Calculated properties

Crystal  Symmetry  Method  γ_surf [J/m²]
Ge1 O8 Ru3(010) surface  Pmmm, no. 47  r²SCAN  1.52